Calculated properties

When tetragonal SrRuGa₆ (P4/mmm) is calculated with DFT (r2SCAN), the absorption of a small sphere in water (400 to 700 nm) is 18 μm²/μm³ and the absorption of a small sphere in water (700 to 1350 nm) is 4.6 μm²/μm³.
When La2PdGe (P21/m) is calculated with DFT (r2SCAN), the interband ε2 (3 eV) is 9.4 and the interband ε2 (5 eV) is 7.9.
We ran DFT (r2SCAN) on ScCd3 (P63/mmc) and found that its bulk modulus is 70 GPa.
When Ag5SbO5 (C2/m) is calculated with DFT (r2SCAN), the volume is 14.3 Å³ per atom.
When Rb2AgAmBr6 (C2/m) is calculated with r²SCAN+rVV10, the sizes of spin moments (with spin-orbit coupling, Am) is 5.67 μB and the net spin moment (with spin-orbit coupling) is 5.85 μB per formula unit.
We ran DFT (r2SCAN) on EuB2S4 (P21/c) and found that its elastic constant (C44) is 28.6 GPa, its elastic constant (C55) is 28.4 GPa, its elastic constant (C66) is 29.4 GPa, its elastic constant (C15) is -4.4 GPa, its elastic constant (C25) is -2.0 GPa and its elastic constant (C35) is -20.1 GPa.
We ran DFT (r2SCAN) on rhombohedral UNH (R3̄m) and found that its reflectance (450 nm) is 21 %, its reflectance (550 nm) is 18 %, its reflectance (633 nm) is 19 % and its reflectance (650 nm) is 18 %.
We ran DFT (r2SCAN) on Ba6Ga2Bi (Immm) and found that its electrons per atom (filled shells, Bi 6s) is 1.9, its band centre from the Fermi level (filled shells, Bi 6s) is -10.38 eV, its electrons per atom (filled shells, Bi 6p) is 4.8 and its band centre from the Fermi level (filled shells, Bi 6p) is -1.94 eV.
We ran r²SCAN+U on triclinic Cu₂CrTi₃(PO₄)₆ (P1) and found that its field gradient Vzz (Cr) is 0.88 ×10²¹ V/m², its field gradient's asymmetry (Cr) is 0.65, its quadrupole coupling size (Cr) is 3.19 MHz and its highest NQR line (Cr) is 1.71 MHz.
We ran DFT (r2SCAN) on monoclinic Sr₃In₄Ge₂ (C2/m) and found that its interband ε2 (0.5 eV) is 14, its interband ε2 (0.75 eV) is 12, its interband ε2 (1 eV) is 12, its interband ε2 (1.25 eV) is 14, its interband ε2 (1.5 eV) is 21 and its interband ε2 (2 eV) is 29.
We ran r²SCAN+rVV10 on GeSb3Te6 (P21/m) and found that its volume is 32.8 Å³ per atom.
We ran DFT (r2SCAN) on Cu2O(AsO4) (Pnnm) and found that its mean Bader charge (Cu) is 1.36 e, its mean Bader charge (As) is 2.82 e and its mean Bader charge (O) is -1.11 e.
We ran DFT (r2SCAN) on TaW (Pm-3m) and found that its plasma frequency is 8.06 eV, its rms Fermi velocity is 7.21 ×10⁵ m/s and its resistivity times mean free path is 6.22 ×10⁻¹⁶ Ω m².
We ran DFT (r2SCAN) on orthorhombic HfZr₂CoCu₂Al₃ (Amm2) and found that its permittivity at 633 nm (ε1) is 0.53 and its permittivity at 633 nm (ε2) is 20.
When Ti2Mo4Al3C3 (C2/c) is calculated with DFT (r2SCAN), the electrons per atom (filled shells, Ti 3d) is 2.9, the band centre from the Fermi level (filled shells, Ti 3d) is -2.67 eV, the electrons per atom (filled shells, Mo 4d) is 5.2, the band centre from the Fermi level (filled shells, Mo 4d) is -3.42 eV, the electrons per atom (filled shells, Al 3p) is 2.2 and the band centre from the Fermi level (filled shells, Al 3p) is -3.37 eV.
When CoInPaS3 (Cmcm) is calculated with DFT (r2SCAN), the states at the Fermi level per eV per atom of its element (Co 3d) is 0.58, the states at the Fermi level per eV per atom of its element (In 5s) is 0.009, the states at the Fermi level per eV per atom of its element (In 5p) is 0.034, the states at the Fermi level per eV per atom of its element (Pa 6d) is 0.16, the states at the Fermi level per eV per atom of its element (Pa 5f) is 0.31 and the states at the Fermi level per eV per atom of its element (S 3p) is 0.052.
When orthorhombic Cu₂AgGa (Pmmn) is calculated with DFT (r2SCAN), the resistivity times mean free path along worst axis is 10.7 ×10⁻¹⁶ Ω m².
We ran hybrid DFT (HSE06) on monoclinic KRh(SO₄)₂ (C2/m) and found that its computed least direct gap is 3.46 eV and its computed band gap with spin-orbit coupling is 3.46 eV.
We ran r²SCAN+U on monoclinic Na₂Mn₂Fe(PO₄)₃ (C2) and found that its nearest neighbours (P–O) is 1.52 Å, its nearest neighbours (Fe–O) is 1.95 Å, its nearest neighbours (Mn–O) is 2.03 Å and its nearest neighbours (Na–O) is 2.29 Å.
When orthorhombic Y₅ScZn₆ (Cmmm) is calculated with DFT (r2SCAN), the wavelength (dip in reflectance) is 400 nm and the reflectance (dip in reflectance) is 46 %.
We ran DFT (r2SCAN) on body-centered cubic silver orthophosphate and found that its mean Bader basin volume (Ag) is 18.3 Å³, its mean Bader basin volume (P) is 2.9 Å³ and its mean Bader basin volume (O) is 12.8 Å³.
We ran DFT (r2SCAN) on tetragonal MgPd₄Cu₃ (P4/mmm) and found that its energy of formation is -0.32 eV per atom.
When hexagonal Sc₃Ni₇B₂ (P6₃/mmc) is calculated with DFT (r2SCAN), the states at the Fermi level per eV per atom of its element (Sc 3d) is 0.48, the states at the Fermi level per eV per atom of its element (Ni 3d) is 0.40 and the states at the Fermi level per eV per atom of its element (B 2p) is 0.27.
When cubic Sc₆Ir₇Al₁₆ (Fm3̄m) is calculated with DFT (r2SCAN), the volume is 16.1 Å³ per atom.